Relaxed structures from a DFT study of interstitial H near the interface of Al2O3 on In-terminated InP(001)

They can include metastable forms and reference structures, such as a clean host or a free molecule. Learned potentials proposed many of the starting structures, and made any amorphous part.

A periodic cell (Al58H3In56O98P48, net moment 1 μB), relaxed in r2SCAN:
263
Lattice="11.8136 0 0 0 11.8136 0 0.3338 0.4991 31.6408" pbc="T T T"
In 0.511 0.122 0.058
In 9.052 3.099 0.118
O 7.976 10.885 0.052
In 2.765 3.3 0.182
In 6.178 0.13 0.393
In 8.988 9.268 0.887
In 3.13 9.284 1.046
H 1.087 7.12 1.135
P 4.553 4.742 1.546
P 7.506 1.837 1.7
P 10.348 4.689 1.681
P 7.369 7.519 1.732
P 1.579 1.718 1.809
P 10.684 10.811 1.882
P 4.726 10.8 2.093
P 1.755 7.734 2.336
In 5.973 3.307 3.148
In 9.031 0.371 3.225
In 0.079 3.247 3.161
In 8.904 6.129 3.23
In 3.041 0.417 3.407
In 3.316 6.046 3.371
In 6.085 9.041 3.372
In 0.068 9.286 3.479
P 1.621 4.651 4.699
P 7.449 4.692 4.747
P 10.407 7.621 4.73
P 7.588 10.625 4.711
P 4.613 1.844 4.774
P 10.448 1.839 4.759
P 4.589 7.651 4.872
P 1.643 10.685 4.885
In 6.064 0.269 6.189
In 8.947 3.252 6.235
In 0.142 6.165 6.167
In 8.993 9.132 6.234
In 0.094 0.352 6.258
In 3.068 3.236 6.254
In 6.072 6.17 6.302
In 3.08 9.142 6.302
P 7.5 1.746 7.711
P 1.597 1.778 7.742
P 4.54 4.709 7.728
P 10.46 4.721 7.684
P 1.572 7.643 7.702
P 7.526 7.681 7.742
P 4.58 10.637 7.714
P 10.455 10.623 7.701
In 3.067 0.272 9.188
In 8.971 0.264 9.185
In 6.012 3.218 9.184
In 11.908 3.243 9.191
In 3.053 6.175 9.182
In 9.005 6.19 9.185
In 6.018 9.139 9.2
In 11.908 9.128 9.172
P 7.5 4.715 10.635
P 1.558 10.612 10.644
P 10.448 1.738 10.66
P 4.529 1.756 10.663
P 1.557 4.731 10.662
P 4.542 7.632 10.653
P 10.46 7.652 10.681
P 7.497 10.605 10.668
In 6.028 0.291 12.122
In 3.025 3.236 12.104
In 8.971 3.239 12.104
In 6.029 6.168 12.145
In 3.003 9.082 12.072
In 8.95 9.104 12.136
In 11.895 0.248 12.164
In 11.906 6.169 12.183
P 4.501 10.562 13.472
P 1.532 1.803 13.593
P 7.499 1.794 13.579
P 4.519 4.682 13.587
P 10.43 4.667 13.644
P 7.529 7.605 13.649
P 1.556 7.668 13.644
P 10.385 10.577 13.631
In 3.057 0.255 14.897
In 6.01 9.179 14.968
In 8.938 0.312 15.076
In 5.966 3.193 15.074
In 3.029 6.132 15.054
In 11.787 9.04 15.133
In 11.856 3.197 15.183
In 8.976 6.09 15.179
P 4.651 1.482 16.436
P 4.626 7.598 16.443
P 1.439 10.75 16.362
P 7.296 10.776 16.461
P 7.452 4.58 16.638
P 1.58 4.708 16.584
P 10.42 1.654 16.67
P 10.51 7.457 16.746
In 2.979 9.121 17.454
In 8.822 9.119 17.537
In 3.029 2.919 17.634
In 6.324 6.422 17.955
In 0.328 0.399 18.181
In 8.842 2.984 18.177
O 1.482 7.954 18.343
In 6.021 0.341 18.442
In 0.495 6.151 18.462
O 7.292 8.103 18.582
O 1.488 2.013 18.762
O 7.754 1.393 19.123
O 4.404 3.301 19.137
H 9.588 4.064 19.303
O 2.624 10.152 19.304
O 8.575 10.242 19.348
O 4.272 0.662 19.731
O 3.292 5.96 19.655
Al 1.266 8.994 19.731
O 5.58 10.226 19.782
O 0.648 4.568 19.898
O 6.001 5.816 19.949
Al 7.093 9.287 19.897
Al 4.531 4.808 19.98
O 11.36 9.313 19.957
O 11.505 11.756 20.101
Al 1.065 2.89 20.218
Al 10.053 10.641 20.311
Al 3.93 10.83 20.313
O 11.683 6.918 20.61
Al 4.322 2.211 20.718
Al 7.902 1.394 20.932
O 11.347 2.439 20.974
O 6.188 2.15 21.093
Al 3.007 6.78 21.134
O 2.207 8.308 21.082
O 2.536 2.897 21.208
O 9.468 0.428 21.314
Al 0.371 5.463 21.385
O 7.085 8.216 21.355
Al 6.125 6.697 21.525
Al 10.899 8.308 21.47
O 4.684 3.991 21.566
O 9.508 9.524 21.589
O 8.463 3.032 21.674
Al 11.308 0.778 21.793
O 3.13 10.614 21.983
Al 10.189 3.223 22.102
Al 6.62 3.645 22.099
O 2.037 5.616 22.127
O 4.461 6.874 22.125
O 7.23 11.916 22.094
O 4.209 1.143 22.311
O 10.838 4.853 22.372
O 1.177 0.867 22.528
O 6.839 5.407 22.526
Al 2.991 4.035 22.573
O 9.782 7.351 22.595
Al 8.394 8.538 22.645
O 0.271 9.031 22.646
Al 2.093 9.224 22.616
Al 5.883 1.032 22.776
Al 8.871 11.482 22.979
Al 2.795 12.107 22.969
O 10.766 11.437 23.202
O 10.9 2.251 23.41
O 6.412 2.64 23.543
Al 10.146 5.983 23.615
O 1.524 3.685 23.734
O 2.8 8.06 23.779
O 8.444 9.951 23.824
Al 0.963 1.998 23.938
O 4.061 4.695 23.864
Al 3.723 6.512 23.962
O 7.51 7.667 23.975
Al 11.69 10.185 23.955
O 8.723 1.086 24.115
Al 7.123 5.98 24.227
O 1.699 10.286 24.232
O 8.834 5.155 24.426
O 6.059 0.39 24.547
O 2.716 1.194 24.517
O 11.63 6.324 24.545
Al 7.224 1.703 24.774
Al 1.088 5.062 24.844
O 5.221 6.798 24.843
Al 10.195 1.587 25.059
Al 2.297 8.92 25.249
Al 8.065 8.921 25.245
O 11.983 1.381 25.388
Al 4.942 4.501 25.384
O 6.681 4.723 25.4
O 2.518 5.912 25.376
O 10.897 9.519 25.373
O 6.252 9.52 25.537
O 9.334 7.561 25.713
Al 11.258 7.719 25.831
O 10.108 3.263 25.947
Al 8.412 4.086 25.877
Al 3.625 1.336 26.035
Al 5.294 8.129 26.023
Al 6.006 11.199 26.017
O 4.539 2.905 26.119
O 7.717 2.458 26.226
O 9.644 0.423 26.442
O 0.96 4.215 26.415
O 1.134 8.261 26.375
O 3.62 8.687 26.371
O 4.491 11.746 26.701
O 8.469 9.706 26.841
Al 10.165 10.477 26.84
Al 0.686 0.9 26.962
O 4.406 5.264 27.007
Al 2.527 5.02 27.14
O 10.985 6.444 27.105
Al 11.338 3.507 27.199
Al 9.224 6.603 27.191
O 6.424 7.434 27.234
O 11.988 11.106 27.212
O 2.324 1.361 27.275
O 8.552 5.004 27.416
O 6.866 12.029 27.38
Al 8.345 1.251 27.561
Al 2.49 8.013 27.748
Al 4.739 3.566 27.892
O 11.484 1.919 28.019
O 1.802 6.357 28.102
Al 7.515 8.849 28.186
Al 5.454 6.277 28.259
O 2.991 3.71 28.355
O 10.697 9.383 28.354
Al 11.944 6.053 28.49
Al 5.326 12.039 28.517
O 4.82 1.974 28.601
O 6.074 4.577 28.645
O 4.04 7.475 28.564
O 8.692 7.466 28.572
O 5.927 9.687 28.563
O 8.473 2.632 28.742
Al 0.307 10.296 28.749
O 11.615 4.34 28.774
Al 3.014 1.806 28.904
Al 7.813 4.218 28.894
O 1.888 9.438 28.874
O 9.183 12.082 28.981
O 3.618 11.835 29.303
Al 10.632 1.156 29.405
Al 5.079 8.518 29.546
Al 9.863 8.376 29.594
O 11.137 6.951 29.683
O 8.331 9.513 29.7
O 6.056 7.075 29.908
O 11.75 11.636 29.896
Al 2.925 10.419 29.976
Al 8.021 11.193 29.96
O 6.413 11.982 30.011
O 1.715 2.047 30.122
Al 0.568 3.415 30.11
O 8.104 4.826 30.588
O 10.902 2.43 30.699
O 4.106 9.318 30.727
H 4.327 3.03 30.852
O 1.285 4.641 31.129
O 10.388 8.568 31.293
O 2.104 10.808 31.476
In 6.792 6.223 31.62
In 11.774 6.821 31.629

A periodic cell (Al58H3In56O98P48, charge +1), relaxed in r2SCAN:
263
Lattice="11.8136 0 0 0 11.8136 0 0.3338 0.4991 31.6408" pbc="T T T"
In 0.382 0.088 0.073
In 9.06 3.042 0.343
In 2.8 3.068 0.251
In 0.067 5.957 0.26
In 5.991 0.095 0.358
In 3.038 9.162 0.898
In 8.882 9.299 0.881
P 4.524 4.678 1.466
P 7.408 1.726 1.726
P 7.345 7.449 1.675
P 10.349 4.656 1.801
P 1.48 7.452 1.783
P 1.471 1.634 1.853
P 10.599 10.787 1.905
P 4.592 10.672 2.053
In 5.899 3.253 3.139
In 3.125 6.055 3.175
In 8.951 0.3 3.281
In 0.039 3.164 3.276
In 8.847 6.132 3.267
In 6.015 8.963 3.319
In 0.052 9.091 3.278
In 2.967 0.305 3.406
P 4.539 1.772 4.739
P 1.595 4.636 4.679
P 7.39 4.635 4.717
P 4.461 7.567 4.747
P 10.39 7.582 4.709
P 7.499 10.537 4.698
P 10.37 1.763 4.799
P 1.551 10.522 4.784
In 6 0.217 6.174
In 11.863 0.225 6.212
In 3.031 3.194 6.229
In 8.882 3.217 6.248
In 0.101 6.12 6.166
In 5.968 6.121 6.227
In 8.954 9.084 6.214
In 3.028 9.074 6.254
P 1.544 1.706 7.674
P 7.439 1.694 7.696
P 4.493 4.664 7.707
P 10.413 4.682 7.671
P 1.535 7.598 7.69
P 7.451 7.621 7.673
P 4.516 10.576 7.677
P 10.403 10.564 7.694
In 3.024 0.235 9.157
In 8.932 0.231 9.172
In 5.973 3.186 9.174
In 11.876 3.185 9.152
In 3.018 6.137 9.173
In 8.944 6.163 9.153
In 5.981 9.098 9.164
In 11.877 9.087 9.165
P 4.488 1.72 10.637
P 10.416 1.706 10.64
P 1.519 4.683 10.633
P 7.463 4.686 10.62
P 4.511 7.603 10.635
P 1.524 10.584 10.627
P 7.455 10.568 10.643
P 10.412 7.617 10.653
In 6.001 0.271 12.102
In 3 3.21 12.089
In 8.952 3.222 12.087
In 6.005 6.152 12.136
In 2.987 9.07 12.059
In 8.927 9.087 12.118
In 11.874 0.231 12.153
In 11.878 6.144 12.153
P 4.478 10.555 13.469
P 1.515 1.783 13.588
P 7.479 1.776 13.56
P 10.415 4.649 13.629
P 4.493 4.664 13.57
P 7.509 7.597 13.638
P 1.531 7.652 13.618
P 10.36 10.565 13.618
In 3.044 0.25 14.91
In 3.012 6.126 15.036
In 6.007 9.19 14.959
In 8.934 0.317 15.07
In 5.956 3.188 15.056
In 11.79 9.053 15.113
In 11.86 3.201 15.174
In 8.963 6.08 15.156
P 4.64 1.496 16.444
P 4.616 7.604 16.417
P 1.425 10.752 16.386
P 7.287 10.794 16.465
P 7.44 4.584 16.622
P 1.562 4.728 16.588
P 10.426 1.662 16.665
P 10.492 7.473 16.725
In 2.981 9.121 17.455
In 8.828 9.15 17.533
In 3.036 2.959 17.639
In 6.334 6.46 17.919
In 0.34 0.447 18.203
In 8.855 3.012 18.158
In 0.413 6.2 18.431
O 1.511 7.951 18.394
In 6.031 0.385 18.451
O 7.283 8.145 18.577
O 1.527 2.04 18.799
O 7.785 1.415 19.127
O 4.42 3.324 19.151
H 9.615 4.104 19.267
O 2.673 10.167 19.315
O 8.629 10.255 19.366
O 3.467 6.051 19.606
Al 1.301 9.033 19.749
O 4.294 0.698 19.759
O 5.619 10.265 19.825
O 0.693 4.625 19.879
O 6.135 5.788 19.927
Al 7.134 9.331 19.899
Al 4.626 4.833 19.964
O 11.406 9.354 19.996
O 11.538 11.797 20.129
Al 1.109 2.949 20.238
Al 10.099 10.665 20.337
Al 3.963 10.862 20.332
O 11.666 6.953 20.611
Al 4.338 2.261 20.731
Al 7.954 1.424 20.932
O 11.383 2.492 20.979
O 6.228 2.191 21.093
Al 3.082 6.862 21.051
O 2.233 8.363 21.119
O 9.507 0.451 21.345
O 2.57 2.99 21.256
O 7.205 8.238 21.34
Al 0.427 5.52 21.369
Al 6.28 6.721 21.449
Al 10.939 8.335 21.505
O 4.746 4.063 21.578
O 9.562 9.55 21.632
O 8.516 3.074 21.661
Al 11.331 0.832 21.815
O 2.108 5.705 22.035
O 4.608 7.096 22.012
O 3.146 10.677 22.02
Al 10.238 3.287 22.107
Al 6.678 3.687 22.075
O 7.267 11.954 22.1
O 4.251 1.214 22.317
O 10.931 4.901 22.408
O 1.199 0.924 22.542
O 6.931 5.445 22.507
Al 3.048 4.191 22.592
O 9.857 7.374 22.697
Al 8.455 8.548 22.676
O 0.293 9.06 22.691
Al 2.102 9.293 22.651
Al 5.932 1.108 22.752
Al 2.831 0.394 22.962
Al 8.884 11.507 23.008
O 10.775 11.488 23.27
O 10.941 2.297 23.41
O 6.476 2.714 23.531
Al 10.275 5.994 23.705
Al 4.068 6.843 23.721
O 1.615 3.77 23.817
O 4.113 5.062 23.784
O 2.842 8.117 23.829
O 8.464 9.95 23.86
Al 1 2.067 23.954
O 7.494 7.644 23.977
Al 11.681 10.208 24.003
O 8.733 1.133 24.136
Al 7.338 5.914 24.202
O 1.683 10.309 24.285
O 8.934 5.091 24.446
O 6.083 0.477 24.512
O 2.733 1.314 24.502
O 11.735 6.29 24.702
Al 7.241 1.784 24.776
Al 10.237 1.585 25.034
Al 1.21 5.038 25.04
O 5.067 6.994 25.143
Al 8.049 8.887 25.252
Al 2.245 8.955 25.299
O 12.01 1.415 25.398
O 6.652 4.859 25.437
O 10.919 9.527 25.435
Al 4.719 5.023 25.514
O 6.21 9.598 25.46
O 2.728 5.605 25.735
O 9.395 7.503 25.7
Al 8.406 4.079 25.937
Al 11.232 7.708 25.927
Al 5.94 11.281 25.934
Al 3.586 1.607 26.023
O 10.064 3.201 25.953
O 4.406 3.243 26.138
Al 5.162 8.404 26.234
O 7.656 2.446 26.32
O 1.109 8.219 26.408
O 9.638 12.187 26.421
O 3.473 8.867 26.53
O 0.826 4.282 26.622
O 4.477 11.983 26.632
O 8.499 9.626 26.878
Al 10.2 10.466 26.875
Al 0.659 1.01 27.015
O 7.239 7.034 27.187
O 2.285 1.588 27.274
Al 11.161 3.558 27.31
O 4.652 5.508 27.347
Al 9.091 6.66 27.288
O 11.98 11.2 27.272
Al 2.455 5.031 27.384
O 10.921 6.627 27.36
O 6.808 11.942 27.385
Al 8.351 1.082 27.509
O 8.835 4.879 27.529
Al 2.325 8.169 27.846
Al 4.826 3.725 27.891
O 5.739 8.832 27.854
O 11.412 1.965 28.082
Al 7.595 8.669 28.127
Al 6.113 6.081 28.186
O 1.782 6.428 28.254
Al 5.247 0.473 28.414
O 10.748 9.42 28.413
O 3.078 3.853 28.535
O 4.803 2.14 28.556
O 6.424 4.355 28.591
Al 11.936 6.052 28.623
O 8.837 2.413 28.779
O 8.903 7.57 28.844
Al 2.993 1.962 28.913
O 11.502 4.376 28.926
O 1.808 9.604 28.926
Al 12.06 10.481 28.858
Al 8.114 4.005 28.962
O 3.737 7.76 28.965
O 9.045 11.829 28.953
O 3.579 11.977 29.18
Al 10.333 1.27 29.402
H 3.474 6.988 29.473
Al 5.36 8.598 29.564
Al 10.297 8.235 29.659
O 7.16 9.456 29.678
O 6.023 6.903 29.804
Al 2.996 10.543 29.906
Al 7.726 11.102 29.899
O 11.569 11.794 29.941
O 6.257 12.106 29.924
O 11.523 6.969 30.017
O 1.714 2.135 30.165
Al 0.48 3.401 30.205
O 8.224 4.69 30.626
O 4.358 9.613 30.61
O 10.833 2.445 30.803
H 4.367 2.623 31.042
O 1.325 4.628 31.198
O 10.39 8.899 31.206
O 2.132 10.899 31.391
In 6.829 6.113 31.574
O 8.077 11.279 31.61

A periodic cell (Al58H3In56O98P48, charge +1), relaxed in r2SCAN:
263
Lattice="11.8136 0 0 0 11.8136 0 0.3338 0.4991 31.6408" pbc="T T T"
In 0.403 0.172 0.049
In 6.455 5.632 0.011
O 7.88 10.858 0.082
In 2.726 3.275 0.22
In 11.479 6.346 0.178
In 9.039 3.093 0.281
In 6.056 0.059 0.401
In 8.913 9.256 0.932
In 2.885 9.181 1.037
P 4.494 4.736 1.534
P 7.396 1.786 1.712
P 7.288 7.489 1.723
P 1.49 1.718 1.815
P 10.314 4.713 1.752
P 1.347 7.445 1.837
P 10.62 10.803 1.887
P 4.545 10.694 2.043
In 8.943 0.323 3.237
In 11.829 3.22 3.228
In 5.879 3.283 3.161
In 3.057 6.096 3.207
In 8.815 6.134 3.274
In 11.84 9.13 3.336
In 2.948 0.37 3.394
In 5.955 9.006 3.352
P 1.551 4.653 4.696
P 7.363 4.659 4.741
P 10.342 7.606 4.727
P 7.48 10.577 4.686
P 4.52 1.802 4.755
P 10.354 1.799 4.761
P 4.411 7.601 4.772
P 1.543 10.581 4.794
In 5.983 0.24 6.179
In 11.833 0.27 6.206
In 2.999 3.217 6.239
In 8.869 3.228 6.243
In 5.931 6.148 6.238
In 11.876 6.146 6.176
In 8.912 9.112 6.219
In 2.996 9.117 6.275
P 1.52 1.725 7.686
P 7.425 1.713 7.699
P 4.466 4.681 7.717
P 10.389 4.693 7.678
P 1.506 7.621 7.695
P 7.42 7.643 7.683
P 4.502 10.602 7.69
P 10.381 10.59 7.686
In 8.912 0.244 9.176
In 3.002 0.252 9.165
In 5.953 3.2 9.175
In 11.854 3.202 9.163
In 2.99 6.156 9.178
In 8.918 6.176 9.155
In 5.956 9.114 9.178
In 11.846 9.107 9.166
P 4.473 1.731 10.644
P 10.398 1.713 10.648
P 1.501 4.695 10.641
P 7.446 4.693 10.625
P 4.491 7.609 10.643
P 1.506 10.591 10.631
P 7.441 10.577 10.65
P 10.392 7.625 10.655
In 5.985 0.275 12.108
In 2.984 3.22 12.093
In 8.934 3.227 12.093
In 5.988 6.156 12.141
In 2.965 9.073 12.064
In 8.908 9.09 12.125
In 11.856 0.233 12.157
In 11.857 6.151 12.159
P 4.468 10.548 13.471
P 1.502 1.784 13.588
P 7.467 1.775 13.567
P 4.484 4.663 13.578
P 10.399 4.65 13.637
P 1.518 7.648 13.625
P 7.497 7.591 13.646
P 10.35 10.559 13.623
In 3.033 0.248 14.902
In 3.006 6.127 15.041
In 5.99 9.176 14.966
In 8.919 0.308 15.07
In 5.945 3.184 15.065
In 11.771 9.037 15.121
In 11.842 3.192 15.174
In 8.952 6.078 15.174
P 4.643 1.471 16.439
P 4.611 7.59 16.439
P 1.419 10.74 16.373
P 7.288 10.768 16.469
P 7.429 4.573 16.639
P 1.57 4.701 16.582
P 10.412 1.648 16.665
P 10.496 7.451 16.742
In 2.971 9.118 17.454
In 8.824 9.121 17.545
In 3.044 2.929 17.635
In 6.324 6.436 17.951
In 0.331 0.42 18.186
In 8.844 2.991 18.165
In 6.039 0.345 18.442
In 0.47 6.158 18.44
O 1.495 7.941 18.373
O 7.295 8.109 18.598
O 1.512 2.02 18.776
O 7.777 1.391 19.135
O 4.425 3.303 19.146
H 9.606 4.066 19.289
O 2.654 10.144 19.318
O 8.61 10.23 19.375
O 3.367 5.985 19.662
O 4.302 0.666 19.75
Al 1.294 8.99 19.754
O 5.608 10.228 19.814
O 0.704 4.596 19.903
Al 7.118 9.292 19.915
Al 4.583 4.81 19.981
O 6.057 5.814 19.962
O 11.396 9.327 20.004
O 11.531 11.77 20.115
Al 1.104 2.911 20.225
Al 10.086 10.647 20.332
Al 3.958 10.832 20.321
Al 4.354 2.219 20.724
O 11.716 6.943 20.652
Al 7.943 1.399 20.94
O 11.388 2.455 20.982
O 6.228 2.156 21.111
Al 3.068 6.805 21.129
O 2.245 8.322 21.113
O 2.569 2.92 21.229
O 9.507 0.44 21.342
Al 0.44 5.488 21.39
O 7.137 8.223 21.381
Al 6.18 6.704 21.526
Al 10.941 8.331 21.513
O 4.735 4.006 21.573
O 9.549 9.55 21.64
O 8.506 3.048 21.678
Al 11.344 0.794 21.802
O 3.162 10.638 22.003
Al 10.234 3.243 22.103
Al 6.665 3.656 22.097
O 2.104 5.649 22.145
O 4.519 6.915 22.143
O 7.27 11.931 22.12
O 4.248 1.174 22.329
O 10.913 4.866 22.382
O 1.21 0.882 22.548
O 6.905 5.418 22.531
Al 3.047 4.054 22.586
Al 2.131 9.253 22.634
O 9.824 7.373 22.653
Al 8.428 8.557 22.677
O 0.313 9.053 22.698
Al 5.926 1.066 22.78
Al 8.903 11.498 23.005
Al 2.835 12.141 22.982
O 10.796 11.468 23.251
O 10.944 2.277 23.42
O 6.465 2.675 23.56
Al 10.243 5.985 23.62
O 1.575 3.715 23.769
O 2.858 8.095 23.811
O 4.114 4.747 23.856
Al 3.772 6.546 23.915
O 8.461 9.965 23.866
Al 1.004 2.023 23.952
O 7.526 7.672 24.016
Al 11.733 10.22 23.996
O 8.752 1.117 24.14
Al 7.287 5.954 24.202
O 1.751 10.322 24.265
O 8.931 5.139 24.422
O 2.754 1.251 24.524
O 6.087 0.426 24.556
O 11.693 6.338 24.598
Al 7.255 1.737 24.797
Al 1.155 5.071 24.893
O 5.186 6.769 24.941
Al 10.251 1.594 25.047
Al 8.092 8.93 25.278
Al 2.37 8.969 25.263
O 12.029 1.396 25.404
Al 4.984 4.716 25.409
O 6.762 4.796 25.442
O 2.605 5.892 25.448
O 10.925 9.539 25.41
O 6.258 9.532 25.583
O 9.367 7.552 25.751
Al 11.289 7.749 25.843
O 10.155 3.273 25.945
Al 8.483 4.091 25.891
Al 3.639 1.453 26.045
Al 5.991 11.231 26.007
O 4.539 3.063 26.124
Al 5.322 8.128 26.072
O 7.744 2.476 26.279
O 9.68 0.418 26.432
O 1.166 8.317 26.357
O 0.989 4.272 26.48
O 3.648 8.701 26.464
O 4.494 11.833 26.7
O 8.518 9.697 26.881
Al 10.213 10.495 26.882
Al 0.703 0.959 27.005
Al 11.353 3.558 27.228
Al 2.581 5.085 27.178
O 4.533 5.389 27.16
Al 9.308 6.621 27.24
O 11.064 6.553 27.197
O 2.341 1.469 27.296
O 6.508 7.436 27.255
O 12.002 11.16 27.259
O 8.688 4.992 27.449
O 6.864 12.039 27.369
Al 8.393 1.181 27.521
Al 2.365 8.17 27.745
Al 4.807 3.614 27.883
O 11.492 1.982 28.036
O 1.859 6.435 28.142
Al 5.831 6.136 28.237
Al 7.611 8.852 28.23
O 3.069 3.809 28.391
O 10.726 9.429 28.441
Al 5.32 12.139 28.501
O 4.842 2.043 28.597
O 6.309 4.442 28.584
Al 12.011 6.105 28.577
O 5.998 9.594 28.596
O 8.837 2.57 28.741
O 8.769 7.441 28.652
O 11.6 4.41 28.813
O 3.849 7.645 28.771
Al 12.081 10.443 28.848
Al 3.021 1.916 28.935
Al 8.04 4.121 28.921
O 1.857 9.56 28.895
O 9.139 12.017 28.956
H 3.453 6.969 29.339
O 3.631 11.922 29.304
Al 10.434 1.365 29.375
Al 9.942 8.384 29.686
Al 5.153 8.543 29.652
O 11.374 7.077 29.816
O 8.365 9.488 29.772
O 5.96 6.947 29.889
O 11.62 11.803 29.914
Al 2.956 10.504 29.98
Al 7.996 11.173 29.985
O 6.395 11.988 29.983
O 1.709 2.168 30.14
Al 0.529 3.5 30.176
O 8.163 4.766 30.605
O 10.869 2.528 30.759
O 4.143 9.406 30.755
H 4.273 2.974 30.875
O 1.275 4.769 31.151
O 10.362 8.5 31.42
O 2.038 10.875 31.419
